DFT results

Within r2SCAN, rhombohedral La3Au3As2PH3 (space group R3, No. 146) (remark: doubtful) is found to have an average electron effective mass of 0.24 mₑ.
monoclinic YIn2GaAl3N7 (space group Cm, No. 8) was studied in optPBE-vdW, where its average electron effective mass equals 0.23 mₑ.
Within TM, orthorhombic Ba2HfOS3 (space group Immm, No. 71) is found to have an average electron effective mass of 0.63 mₑ.
tetragonal Cs2AuMnBr6 (space group I4/mmm, No. 139) was studied in HLE16 (remark: doubtful: the gap is so narrow that the bands may be inverted), where its average electron effective mass equals 0.35 mₑ.